DFT results

Cu2Al3 (P-3m1), Zn substituting for Cu, 1 in 12 by HSE06 → density of states N(E) averaged over approximately E$_{F}$ ± 0.4 eV 0.225 states/eV per atom